Simulation summary

DFT (LDA) gives Ba-alloyed SrTiO3 perovskite with 1 Ba on the Sr sublattice per 4 formula units ((001) film at -3% biaxial strain, space group Cmm2, pseudocubic axes a ≤ b, single domain at 0 K and fixed strain) (remark: the same calculation in r2SCAN+rVV10 missed its lab check; for one orientation of the dopants; the cell is polar, so this may be a frozen ferroelectric's response; omits the quantum motion that keeps real SrTiO3 non-polar) a mean static permittivity of 58.8, a static permittivity normal to the film of 38.5, a static permittivity along a of 63.9, a static permittivity along b of 73.9 and a static permittivity along c of 38.5.